Computed values

At the DFT (PBEsol) level, antimony-doped HfO<sub>2</sub> in the polar Pca2_1 phase, Sb on 18.8% of cation sites with compensating V_O on 4.69% of O sites (σ = 0, Hf<sub>26</sub>Sb<sub>6</sub>O<sub>61</sub> SQS (one configuration), homogeneous P reversal through Pbcm, O anions traversing the metal planes) (remark: not checked against measurements) shows a ferroelectric switching energy barrier of 175.7 meV per formula unit, an energy difference between the reversed and initial states at fixed dopant positions of 53.2 meV per formula unit and a P<sub>sp</sub> (half the switching charge along c) of 73.7 μC cm⁻².
According to HSE06 hybrid DFT, an aluminum interstitial defect (Al<sub>i</sub>) in zinc blende indium phosphide (F-43m) (remark: a lower state may be missing; this method missed its lab check) has a most positive stable charge of 3 e and a lowest stable defect charge state of 0.00 e.